ZrCoGe3 (space group Cmmm) was studied in r²SCAN, where its plasma frequency equals 3.51 eV, its rms Fermi velocity equals 5.13 ×10⁵ m/s, its resistivity times mean free path equals 21.5 ×10⁻¹⁶ Ω m², its lowest plasma frequency equals 2.20 eV, its highest plasma frequency equals 4.14 eV and its resistivity times mean free path along best axis equals 15.1 ×10⁻¹⁶ Ω m².

Within r²SCAN, RhPd5Sn2 (space group Pbam) is found to have an interband ε2 (0.5 eV) of 34, an interband ε2 (0.75 eV) of 39, an interband ε2 (1 eV) of 39, an interband ε2 (1.25 eV) of 50, an interband ε2 (1.5 eV) of 53 and an interband ε2 (2 eV) of 28.